First-principles data

PBEsol predicts that Hg6SeTe5 (space group P-3m1) has a density of states within about 0.4 eV of the Fermi energy of 0.460 states/eV per atom.

PBEsol gives LiNbSe3 (space group C2/c) a density of states within about 0.4 eV of the Fermi energy of 0.327 states/eV per atom and a relative energy E_rel (reference: C2/m ordering) of 36.02 meV atom⁻¹.

r2SCAN+SOC predicts that Cd6Hg2S3Se5 (space group R3m) (remark: doubtful) has a density of states within about 0.4 eV of the Fermi energy of 0.160 states/eV per atom.

LDA gives CN5V6 (space group P2/m) (+1% biaxial strain parallel to (001)) a density of states within about 0.4 eV of the Fermi energy of 0.806 states/eV per atom.

PBE+D3(BJ) predicts that Mo2NbReS8 (space group P3m1) has a density of states within about 0.4 eV of the Fermi energy of 0.392 states/eV per atom.

PBEsol predicts that niobium disulfide (space group Pa-3) (P = 8 GPa) has a density of states within about 0.4 eV of the Fermi energy of 0.846 states/eV per atom.

PBE predicts that HfMo5CN5 (space group P3m1) (-1.5% biaxial strain in the (0001) plane) has a density of states within about 0.4 eV of the Fermi energy of 0.405 states/eV per atom, a strain energy per atom of 9.601 meV atom⁻¹ and an average in-plane stress (σxx + σyy)/2 (tensile > 0) of -9.912 GPa.

PBEsol predicts that Fe2AsBr (space group P-6m2) (no spin) has a density of states within about 0.4 eV of the Fermi energy of 1.545 states/eV per atom and an energy relative to the ferromagnetically initialized state of 259.8 meV per Fe atom.

AM05 predicts that AlPb6SnZr10 (space group P-31m) has a density of states within about 0.4 eV of the Fermi energy of 0.630 states/eV per atom.

r²SCAN gives GeO8Si2W (space group P3) (remark: doubtful) a density of states within about 0.4 eV of the Fermi energy of 0.441 states/eV per atom.

PBE predicts that RuCo2NiSi8 (space group P4/mmm) (at 2 GPa) has a density of states within about 0.4 eV of the Fermi energy of 0.354 states/eV per atom.

PBEsol predicts that HNiO2 (space group C2/m) has a density of states within about 0.4 eV of the Fermi energy of 0.396 states/eV per atom and a maximum spin magnetic moment on a single atom of 0.351 μ_B.